Computed values

| Crystal | System | Functional | Remark | log10 of the equilibrium fractional coverage of the molecular (non-dissociated) precursor state at 250 °C, ignoring its reactions |
|---|---|---|---|---|
| clean ruthenium (0001) surface | Mo(C6H6)2 adsorbed, 1.01 nm² surface unit cell, gas-phase pressure of 10 Pa | transition-state theory on optB88-vdW//r²SCAN+rVV10 | not checked against measurements; a structure isn't fully relaxed; crowded by its periodic images; the adsorbed molecule has a nearly broken bond | 0.0 |
| methylated amorphous SiO2 with 2.8 Si-CH3/nm² and 1.4 OH/nm² (model of SiOCH) | pentakis(dimethylamido)tantalum adsorbed on a full inhibitor layer of acetic acid (bound by AcOH + OH* → C2H3O2* + H2O; 0.7 per nm²), 1.45 nm² surface unit cell, gas-phase pressure of 10 Pa | transition-state theory on r²SCAN+rVV10 | not checked against measurements; one patch of a glass that a learned potential made; the slab may have a lower form; with estimated vibrations | -10.5 |
| bare TiN(100) | tricarbonyl(trimethylenemethane)ruthenium adsorbed on a full inhibitor layer of acetylacetone (enol) (bound by Hacac → C5H7O2* + ½ H2; 3.4 per nm²), less one molecule per cell,, 1.78 nm² cell, gas at 10 Pa | transition-state theory on optB88-vdW//r²SCAN+rVV10 | not checked against measurements; its electronic state is in doubt; with estimated vibrations | -9.7 |
| β-Si3N4(0001) with surface group densities of 6.0 nm⁻² (OH) and 6.0 nm⁻² (NH) | ethanol adsorbed, 1.50 nm² surface unit cell, gas-phase pressure of 10 Pa | transition-state theory on HSE06-D3(BJ)//r²SCAN+rVV10 | not checked against measurements; the slab has a lower form | -6.0 |
| a-Al2O3 slab with 7.2 surface OH per nm² | trimethylgallium adsorbed on a full inhibitor layer of (dimethylamino)trimethylsilane (bound by SiMe3(NMe2) + H* → SiC3H9* + C2H7N; 2.7 per nm²), 1.11 nm² surface unit cell, gas-phase pressure of 10 Pa | transition-state theory on r²SCAN+rVV10 | not checked against measurements; one patch of a glass that a learned potential made; the slab has a lower form; with estimated vibrations | -7.0 |
| bare W(110) | Mo(C6H6)2 adsorbed on a full inhibitor layer of (dimethylamino)trimethylsilane (bound by SiMe3(NMe2) → SiC5H14N* + ½ H2; 2.0 per nm²), less one molecule per cell,, 1.48 nm² cell, gas at 10 Pa | transition-state theory on rev-vdW-DF2//r²SCAN+rVV10 | not checked against measurements; a structure isn't fully relaxed; with estimated vibrations | 0.0 |
| clean molybdenum (110) surface | Mo(CO)6 adsorbed on a full inhibitor layer of C6H6 (bound by C6H6 → C6H5* + ½ H2; 2.6 per nm²), less one molecule per cell,, 1.54 nm² surface unit cell, gas-phase pressure of 10 Pa | transition-state theory on rev-vdW-DF2//r²SCAN+rVV10 | not checked against measurements; the adsorbed molecule has taken so much charge that it has all but reacted; with estimated vibrations | 0.0 |
| a-HfO2 slab with 6.7 surface OH per nm² | tetrakis(dimethylamido)hafnium adsorbed on a full inhibitor layer of (diethylamino)trimethylsilane (bound by SiMe3(NEt2) + H* → SiC3H9* + C4H11N; 2.5 per nm²), 1.19 nm² surface unit cell, gas-phase pressure of 10 Pa | transition-state theory on rev-vdW-DF2//r²SCAN+rVV10 | not checked against measurements; one patch of a glass that a learned potential made; with estimated vibrations | -9.1 |
| Cu2O(100) with 5.6 bridging OH per nm² (a model of copper's native oxide) | H2O adsorbed on a full inhibitor layer of butanethiol (bound by BuSH + OH* → C4H9S* + H2O; 5.6 per nm²), 1.43 nm² cell, gas at 10 Pa | transition-state theory on HSE06-D3(BJ)//r²SCAN+rVV10 | r2SCAN+rVV10 missed its lab check on layers' densities and losses | -8.2 |
| clean copper (111) surface | bis(tert-butylimido)bis(dimethylamido)molybdenum adsorbed, 1.48 nm² surface unit cell, gas-phase pressure of 10 Pa | transition-state theory on rev-vdW-DF2//r²SCAN+rVV10 | this method missed its lab check on desorption | -7.2 |